DFT results

r2SCAN+rVV10 run on NiCoLa2O6 (R-3, rhombohedral) finished: largest single-site spin moment (m_max) = 1.462 Bohr magnetons, LaNiO3–LaCoO3 mixing energy (R-3c endmembers as reference) = -11.05 meV per atom
DFT (PBEsol) run on CrYF6 (R-3, rhombohedral), -3% biaxial strain in the (0001) plane finished: largest single-site spin moment (m_max) = 2.492 Bohr magnetons, energy relative to the unstrained structure = 0.472 meV per atom, mean in-plane stress σ_∥ (positive = tensile) = -0.208 GPa